{"compound": "Ag atom at a Σ9 [11̄0] asymmetric tilt boundary with (111)/(1̄1̄5) boundary planes in fcc Cu", "system": "one solute per 1.00 nm² of GB, occupying the Cu site that is most compressed", "method": "DFT-r2SCAN", "remark": "this method missed its lab check", "segregation energy from a substitutional site in bulk Cu (negative if bound) [eV]": 0.24}
{"compound": "Ag at the coincidence interface of Cu(111) with Ta-terminated rock-salt TaN(111)", "system": "substituting on the most open Cu site, one solute atom per 0.72 nm², matched at 13:9 surface cells, rotated by 13.9°, TaN strained by -2.3% and -2.3%", "method": "DFT-r2SCAN", "remark": "not checked against measurements; an idealized interface, with no sites tried inside the TaN; the partner has distorted", "segregation energy from a substitutional site in bulk Cu (negative if bound) [eV]": 0.08}
{"compound": "Co impurity at the coincidence-matched Cu(111)/Ta(110) (bcc) heterointerface", "system": "A = 0.78 nm² per solute, coincidence lattice of 14:10 surface meshes, azimuthal rotation 10.2°, Ta strained by 3.1% and -2.7%", "method": "DFT-r2SCAN", "remark": "not checked against measurements; an idealized interface, with no sites tried inside the Ta", "segregation energy from a substitutional site in bulk Cu (negative if bound) (most stable site) [eV]": -0.27}
{"compound": "Al at the Cu/TiN coincidence phase boundary with (111) planes facing each other and Ti-terminated TiN", "system": "one impurity atom per 0.66 nm², near-coincidence match of 4:3 surface cells, in-plane rotation 30°, misfit accommodated by straining TiN -2.4% and -2.4%", "method": "DFT-r2SCAN", "remark": "not checked against measurements; an idealized interface, with no sites tried inside the TiN", "segregation energy from a substitutional site in bulk Cu (negative if bound) (most stable site) [eV]": -0.16}